1. hexagonal WB4 (space group P63/mmc, No. 194), (10-10) facet, 5.1 Å film: r²SCAN+SOC (remark: doubtful: it includes the strain energy of another functional's geometry) surface energy 2.8 J m-2